Calculated properties

Formula	Theory	Energy relative to the starting structure [eV]
Si: silicon with 4 O added and 1 Si removed, structure 87968f	PBEsol	-1.60